Simulation summary

Compound & Space group & Functional & Result \\
\hline
TlLuHgTe3 (thallium lutetium mercury telluride) & Cmcm & r2SCAN+rVV10 & mass density 8.42 g/cc; energy relative to competing phases 26 meV/atom; cohesion energy 3.33 eV/atom \\
K-Sm-Sn compound KSmSn & P4/nmm & r2SCAN & mass density 4.09 g/cc; energy relative to competing phases 118 meV/atom \\
Mg-Nb-Ga compound Mg3NbGa3 & R-3m & r2SCAN & mass density 4.58 g/cc; energy relative to competing phases 165 meV/atom; cohesion energy 2.94 eV/atom; total DOS at the Fermi energy 0.28 per eV per atom \\
Ca-Pr-Pd-Zn compound Ca3PrPd2Zn2 & P4/mmm & r2SCAN & mass density 5.42 g/cc; energy relative to competing phases 72 meV/atom; total DOS at the Fermi energy 0.55 per eV per atom \\